CaLa2O4 [Cmce], (001) surface by r2SCAN (remark: perhaps lowered by a distortion) -> specific surface energy 0.6 J/m^2